Crystal; Symmetry; System; Theory; Volume [Å³ per atom]
ordered AlP0.5As0.5; No. 156; -; DFT (LDA); 21
TiWO5; No. 6; +1% biaxial strain in the (001) plane; DFT-PBEsol; 12
CoPtPd2Si4; No. 6; +1% uniaxial strain along [010]; DFT-PBEsol; 14
ordered Ta0.75Nb0.25C; No. 47; -; PET-OMat-S (machine-learned potential); 11